[r²SCAN+rVV10] monoclinic NiOsSb4 in C2/m: bulk modulus K = 115 GPa